Within PBE, TiPdGe (#189) (remark: doubtful: it includes the strain energy of another functional's geometry) is found to have an E_form of -0.67 eV atom⁻¹. Within PBE+D3, LiAlI4 (#115) (remark: doubtful: it relaxed to a cell whose proportions differ from the given one's by over 8%) is found to have a lowest zone-centre optic mode frequency (negative when imaginary) of 22.71 cm-1.